compound, space group, theory, spacing between the uppermost valence band and the next one of like spin [eV]
Tl2MnBrCl3, Immm, r²SCAN+U+rVV10, 0.39
BaMnSnF₆, P3, r²SCAN+U, 0.01
SrAcVO₄, I4mm, r²SCAN+U, 0.00
NbTcO₄, I4₁md, DFT (r2SCAN), 0.37